DFT results

[HISS] digallium trisulfide in No. 109: calculated widest gap near the Fermi level = 4.242 eV, calculated gap between filled and empty levels = 4.242 eV [lab value: Ga2S3 (Cc): band gap 3.2 eV]